r2SCAN+rVV10 run on amorphous HfO2 with 6.7 OH per nm², surface Hf atom (bonded to 6 O, and to N of the adsorbate; 1.4 Å below the adsorbate-free surface's top heavy atom) beside intact adsorbed HfCp(NMe2)3, coverage 0.84 per nm² (remark: one small patch, and a learned potential made the glass; at best metastable, as a reacted form is lower; a bond of the surface opens) finished: minimum Hf–O bond length = 2.05 Å, distance from Hf to its farthest bonded O neighbor = 2.29 Å, bond length between surface Hf and adsorbate N = 2.33 Å